surface obtained by adsorbing 6.0 HBr per nm² on bare a-InGaZnO4, simulation cell with a 1.16 nm² cross-section parallel to the surface / r2SCAN+rVV10 (remark: a rebuilt layer, which a real surface needn't reach; one patch of a glass that a learned potential made) / highest occupied energy level in the top half of the slab with respect to vacuum -7.17 eV / CBM of the slab's upper half vs. vacuum -5.93 eV
near-interfacial nitrogen vacancy in the Si3N4/Si(001) system, d = 3.2 Å from interface 1 into a-Si3N4, local coordination 3 × Si / HISS (remark: one site in one model; the defect moves or rebonds away from this site; the same calculation in HSE06 missed its lab check) / effective electron correlation energy, U_eff, of the defect in charge state 0 -0.11 eV
clean (-111)-oriented monoclinic HfO2 surface, Hf atom (in Cl3Hf; bonded to 3 Cl, and to 2 O of the surface) of the adsorbed product of the step HfCl4 → HfCl3* + Cl*, at a coverage of 0.76/nm² / PBEsol ΔSCF on r2SCAN+rVV10 geometries (remark: its lab check passed, but had no case like this; the product may have lower forms; less sure for a transition metal in a compound) / Hf 4f7/2 BE shift from the substrate signal 0.61 eV
α-GeTe, Zn interstitial defect (Zn_i), each chemical potential set to the energy per atom of the pure element / rev-vdW-DF2 with HSE06 band edges (remark: a lower state may be missing; not checked against measurements) / formation energy with the Fermi level at midgap 1.46 eV / thermodynamically stable charge state at EF = E_VBM + Eg/2 2 e
Ag2 Lu1 (space group I4/mmm, No. 139), r2SCAN lattice parameters and atomic positions / PBEsol + Boltzmann transport with a constant relaxation time (remark: the same calculation in r2SCAN missed its lab check on Hall coefficients for a constant mean free path) / ordinary low-field Hall coefficient RH for B ∥ a at 295 K (negative for electrons) -3.61 ×10⁻¹⁰ m³/C / ordinary weak-field Hall coefficient at 295 K with the field along the c axis (negative for electron-like carriers) 0.571 ×10⁻¹⁰ m³/C / directional mean of the ordinary Hall coefficient for ωcτ ≪ 1 at 295 K (RH < 0 for electrons) -2.22 ×10⁻¹⁰ m³/C
Al3Sc (space group Pm-3m), antiphase boundary on (001), with a shift of 1/2[110] / LDA on r2SCAN geometries (remark: the same calculation in r2SCAN missed its lab check) / fault energy per unit area 376 mJ/m²
the reaction RuO2* → RuO* + O* on Ru(0001) precovered with 3.9 C per nm², 1.02 nm² cell / harmonic transition-state theory on rev-vdW-DF2 (remark: this method missed its lab check on clean surfaces' barriers; the search may have missed a lower arrangement of the layer) / log10(k1/s⁻¹), forward step, T = 200 °C 9.2 / log10(k1/s⁻¹), forward step, T = 300 °C 9.9 / log10(k1/s⁻¹), forward step, T = 400 °C 10.4
pristine NiAl(110), C atom (bonded to 3 H and O) of intact adsorbed MeOH, at a coverage of 1.08/nm² / r2SCAN ΔSCF on r2SCAN+rVV10 geometries (remark: not checked against measurements) / core-level C 1s binding-energy shift (relative to C bonded to 3 H and O in gaseous MeOH, after adding the adsorbate-free surface's work function) -0.79 eV / initial-state part of the C 1s shift (relative to C bonded to 3 H and O in gaseous MeOH, after adding the adsorbate-free surface's work function) 1.74 eV / final-state (screening) part of the C 1s shift (relative to C bonded to 3 H and O in gaseous MeOH, after adding the adsorbate-free surface's work function) -2.53 eV
La2 Pb1 Zn5 (space group Cmcm, No. 63), DFT-r2SCAN optimised structure, a0 < c0 < b0 / LAK + Boltzmann transport with a constant mean free path (remark: the same calculation in r2SCAN missed its lab check; a component's sign depends on the scattering that is assumed; so anisotropic that a polycrystal's value can lie far from the mean) / ordinary low-field Hall coefficient RH for B ∥ a at 295 K (negative for electrons) -5.86 ×10⁻¹⁰ m³/C / normal Hall coefficient at 295 K (low field along b, negative for n-type conduction) 0.767 ×10⁻¹⁰ m³/C / ordinary weak-field Hall coefficient at 295 K with the field along the c axis (negative for electron-like carriers) -0.965 ×10⁻¹⁰ m³/C / directional mean of the ordinary Hall coefficient for ωcτ ≪ 1 at 295 K (RH < 0 for electrons) -2.02 ×10⁻¹⁰ m³/C
Y1 Zn3 (space group Pnma, No. 62), r2SCAN cell and atomic positions, with c > a > b / r2SCAN + SOC + Boltzmann transport with a constant mean free path (remark: not checked against measurements) / orbital magnetoresistance with the field perpendicular to the current (three-axis average, field × mean free path = 100 T nm) 4.3 % / orbital magnetoresistance with the field perpendicular to the current (three-axis average, field × mean free path = 1000 T nm) 75 % / orbital Δρ∥/ρ0 averaged over three axes at Bℓ = 100 T·nm 0.73 % / orbital Δρ∥/ρ0 averaged over three axes at Bℓ = 1000 T·nm 9.7 %
zincblende SiGe, H interstitial defect (H_i), ordered-alloy cell, spin magnetization 0 μB with defect charge +1 and 1 μB with defect charge 0, defect charge 0 taken in a metastable atomic arrangement / DD-r2SCAN (remark: one charge is never the lowest (negative U); such barriers missed their lab check, and real ones can be far lower) / Marcus electron-capture barrier, q = +1 0.28 eV / classical barrier to hole trapping by the defect in charge state 0, from configuration-coordinate curves 1.52 eV / Marcus-theory energy barrier to hole capture, initial charge 0 1.90 eV
an O vacancy in amorphous In-Ga-Zn oxide (In:Ga:Zn = 1:1:2), mean over O sites bonded to 2 In + 2 Zn / DFT (r2SCAN) (remark: a learned potential made the glass; not checked against measurements) / relative energy with respect to the average oxygen site, charge +2 -0.14 eV
Al1 N1, substitutional Y on the Al site (Y_Al), charge-state-specific ground-state geometry / hybrid DFT (HSE06) (remark: a charge isn't stable at this strain; not checked against measurements) / thermodynamic transition level ε(+1/0) relative to the valence band maximum under +2% biaxial strain in the (001) plane -0.087 eV
SiClI3* → SiClI2* + I* on Ni/Si-terminated NiSi(111) / optB88-vdW//rev-vdW-DF2 (remark: the same calculation in rev-vdW-DF2 missed its lab check; the saddle is mainly another motion than the bond's breaking) / ETS − EIS, with the adsorbed reactant as initial state 0.12 eV / transition-state energy relative to the gas-phase reactant -0.75 eV
OH-terminated α-cristobalite SiO2(101) with 4.9 single Si-OH groups per nm², band of the rock of SiH3 bonded to O (2 modes per cell) at the reacting site after the step Hf-O-H* + SiH3(NiPr2) → Hf-O-SiH3* + HNiPr2 (earlier: HfCl4 binds at O-H and loses Cl as HCl, then H2O replaces the grafted group's Cl with OH, releasing HCl (three times)), cell covering 1.6 square nanometres / DFT-PBEsol (remark: not checked against measurements; the product may have lower forms; rough, from few k-points) / absolute IR intensity A per cell (E ∥ surface, both directions summed) 300 km/mol
wurtzite GaN (space group P63mc), Hg on Ga's site, in its lowest form at each charge / hybrid DFT (HSE06) (remark: not checked against measurements) / acceptor ionization energy (0/-1) 0.75 eV / rate of change with pressure of ET − EV for the (0/-1) level 0 meV/GPa / pressure coefficient of EC − ε(0/-1) 38 meV/GPa; vs expt.: GaN (wurtzite, P63mc): defect level above the valence band = 0.41 eV (for Hg, acceptor, Ga site)
Si, H–Se defect pair (H_i–Se_Si), charge +1, C3v symmetry, local vibrational mode: the 2nd highest of 2, a bend or wag of H across its bond to Si, 2-fold degenerate / HSE06 at r2SCAN's lattice / harmonic wavenumber for a supercell of 64 lattice sites with single-k-point sampling 824 cm^-1
clean Cu(111) surface, surface Cu atom (bonded to H and 9 Cu, and to Si of the adsorbate; 0.1 Å above the adsorbate-free surface's top heavy atom; one of 2 alike) beside intact adsorbed SiH3Me, at a coverage of 1.14/nm² / r2SCAN ΔSCF on r2SCAN+rVV10 geometries (remark: its lab check passed, but had no case like this) / Fermi-referenced Cu 2p3/2 XPS binding energy calibrated to a single measured peak 933.35 eV / Cu 2p3/2 BE shift from the substrate signal 0.54 eV / Cu 2p3/2 CLS in the initial-state approximation, relative to the substrate peak 0.76 eV / ΔBE_final(Cu 2p3/2) vs. substrate peak -0.22 eV
gaseous MoF5(NiPr2) / PBE0-D3(BJ) / shortest Mo–F bond distance between the central atom and a ligand 1.849 Å / max. Mo-F bond length (central atom to ligand) 1.864 Å / d(Mo-N), centre to ligand 1.909 Å / IAO atomic charge at the Mo center 2.17 e / Bader partial charge on the Mo centre 3.09 e
4H-SiC, substitutional La on the C site (La_C), Wyckoff 2b site with 4 Si neighbours, mean distance 1.88 Å, under the most favourable growth conditions, Δμ_La = -1.03 eV and Δμ_C = -0.01 eV relative to the elemental phases / r2SCAN with HSE06 band edges (remark: not converged with the cell's size; an unsure finite-size correction; not checked against measurements) / charge-state +4 formation energy (EF at the VB maximum) 7.92 eV / charge-state +3 formation energy (EF at the VB maximum) 8.42 eV
α-quartz GeO2 (space group P3_121, No. 152), substitutional F on the O site (F_O), charge-state-specific ground-state geometry / hybrid DFT (HSE06) (remark: not checked against measurements) / formation enthalpy change ΔHf of the defect (q = +1, EF = E_VBM) at -1.5% hydrostatic volumetric strain -4 meV / formation enthalpy change ΔHf of the defect (q = +1, EF = E_VBM) at +1.5% hydrostatic volumetric strain 4 meV / change in defect formation energy at -2% biaxial strain in the (001) plane for charge state +1, with the Fermi level at the VBM -9 meV / change in defect formation energy at +2% biaxial strain in the (001) plane for charge state +1, with the Fermi level at the VBM 28 meV / change in defect formation energy at -1% strain under uniaxial stress along [100] for charge state +1, most favorable orientation, Fermi level at the VBM -12 meV / change in defect formation energy at +1% strain under uniaxial stress along [100] for charge state +1, most favorable orientation, Fermi level at the VBM -3 meV
isolated Au atom on defective free-standing ML 1H-WS2 (one V_S, upper S sublayer), at the transition state for crossing the sheet / r2SCAN+rVV10 / energy required to deform the sheet 7.03 eV
amorphous Al2O3 film on amorphous InGaZnO4, Ga atom (bonded to 4 O at 1.88 to 2.15 Å and 1 N at 2.04 Å; bonded to the added N; 1.1 Å into the amorphous InGaZnO4 from the interface) at an O vacancy with added N (charge +1; 0.1 Å into the amorphous InGaZnO4 from the interface) in a stack / PBEsol ΔSCF on HSE06 geometries (remark: atoms' shifts narrowly missed their lab check; one small model of the interface; includes a wider rearrangement of the stack) / defect-induced shift in the Ga 2p binding energy of the same atom 0.16 eV / Ga 2p chemical shift due to initial-state effects, relative to the same atom in the defect-free system 0.31 eV / screening part of the defect-induced Ga 2p core-level shift (same atom, with vs. without the defect) -0.15 eV
OH⁻ attack on a Ga(OH)2(H2O)-AsH2 cluster representing GaAs with Ga–As bond rupture in aqueous medium, 1 further explicit water, etchant at 1 mol/L, an alternative to the lowest path found, hydrolysis / r2SCAN-D4/SMD//B3LYP-D4 (remark: this method missed its lab check; the metal has fewer neighbors than in many solids, so may react far more easily than its film; the metal may hold too few waters; with so few waters the separated reactants lie too high, so the etchant seems too reactive; ωB97M-V's barriers on metals are below measured ones) / ΔG‡ at 25 °C (maximum rise in G from the reactants or any prior minimum) 115.5 kJ mol⁻¹
amorphous multicomponent oxide with In, Ga and Zn cations in a mole ratio of 1:3:6, O atom (bonded to 4 Zn; 3.67 Å from the defect) at an O vacancy holding one H (charge +1; as H on metal; the missing O was bonded to 1 Ga and 3 Zn; nearest metals Zn at 1.8 Å, Zn at 1.9 Å, Zn at 2.3 Å, Ga at 2.8 Å and Zn at 3.3 Å) / LAK on r2SCAN geometries (remark: such values missed their lab check; a learned potential made the glass) / ¹⁷O NMR quadrupolar coupling parameter C_Q 2.49 MHz
bulk Ga2O3 (space group C2/m), etch reaction 1/2 Ga2O3(s) + 3 HCl(g) + 2 CO(g) → GaCl3(CO)2(g) + 1.5 H2O(g) / rev-vdW-DF2//r2SCAN+rVV10 (remark: only r2SCAN+rVV10 has a lab check's verdict) / overall reaction energy, normalized per atom removed -0.65 eV
overlayer of F atoms on the mixed Si/Ti termination of C54-type TiSi2(131) (axes chosen so that a < b < c), 1.11 nm² of surface per periodic cell / r2SCAN+rVV10//rev-vdW-DF2 (remark: not checked against measurements) / mean formation energy per adsorbate at 0.9 per nm², against F2(g) -4.88 eV / mean formation energy per adsorbate at 3.6 per nm², against F2(g) -4.60 eV / mean formation energy per adsorbate at 5.4 per nm², against F2(g) -4.40 eV / mean formation energy per adsorbate at 7.2 per nm², against F2(g) -4.28 eV / mean formation energy per adsorbate at 9.0 per nm², against F2(g) -4.25 eV / mean formation energy per adsorbate at 10.9 per nm², against F2(g) -4.22 eV
cubic Laves phase NaAu2, r2SCAN lattice parameters and atomic positions / DFT-PBEsol / ρ₀λ figure of merit in the constant-mean-free-path approximation 15.5 ×10⁻¹⁶ Ω m²
amorphous multicomponent oxide with In, Ga and Zn cations in a mole ratio of 1:3:2, O atom (bonded to 1 In and 2 Ga; 2.56 Å from the defect) at interstitial H (charge -1; as H on metal; nearest metals Zn at 1.6 Å, Ga at 2.2 Å, Zn at 2.7 Å, Ga at 2.9 Å and In at 3.0 Å) / DFT (r2SCAN) (remark: such values missed their lab check; a learned potential made the glass; usually not the lowest form at this charge) / ¹⁷O NMR quadrupolar coupling parameter C_Q 5.22 MHz / quadrupole asymmetry parameter η 0.69
a-TiO2 (4.1 OH/nm²), reaction O-[C5H13O2Si]* + Hf(NMe2)4 → O-Hf(NMe2)3* + [C5H13O2Si]NMe2* (Hf(NMe2)4 = tetrakis(dimethylamido)hafnium) at a full inhibitor layer of trimethoxy(propyl)silane (bound by Si(nPr)(OMe)3 + H* → SiC5H13O2* + CH4O; 2.0 per nm²), less one molecule per cell,, 10 Pa gas pressure, 1.46 nm² cell / transition-state theory on r2SCAN+rVV10 (remark: not checked against measurements; an unconfirmed saddle; one patch of a glass that a learned potential made; with estimated vibrations) / log10 of the attempt frequency for reaction from the adsorbed state in s⁻¹ at 250 °C 9.2 / base-10 logarithm of the unimolecular rate constant from the adsorbed state in s⁻¹ at 250 °C -3.6
Ga1 P1 (space group F-43m, No. 216), (110) antiphase boundary, after in-plane rigid-body translation from the ideal structure, 3% tensile strain normal to the plane, including work against the constant stress / DFT (r2SCAN) / expansion normal to the fault plane 0.019 Å
hydrolysis of Si(NH2)2(OH)-OSiH3 (a SiON cluster model) at the Si-O bond by liquid water, associative mechanism, in pure water, 3 extra water molecules treated explicitly / r2SCAN-D4/SMD//B3LYP-D4 (remark: this method missed its lab check) / relative Gibbs energy of intermediate 3 (adduct, 25 °C, separated reactants = 0) -32.4 kJ mol⁻¹ / Gibbs free energy of the fourth transition state (Si-O bond cleavage) relative to the separated reactants at 25 °C 18.7 kJ mol⁻¹ / Gibbs free energy change from the separated reactants to the product complex at 25 °C -36.8 kJ mol⁻¹